{"formula": "glassy InGaZnO4", "case": "O atom (bonded to 2 In and 2 Ga; 3.70 Å from the defect) at an O vacancy holding one H (charge +1; as H on metal; the missing O was bonded to 1 In, 2 Ga and 1 Zn; nearest metals Zn at 2.0 Å, Ga at 2.2 Å, In at 2.3 Å, Zn at 3.3 Å and Ga at 3.4 Å)", "xc": "HSE06 on r²SCAN geometries", "remark": "such values missed their lab check; a learned potential made the glass; includes a lasting rearrangement of the glass", "¹⁷O quadrupolar coupling constant C_Q [MHz]": -1.67}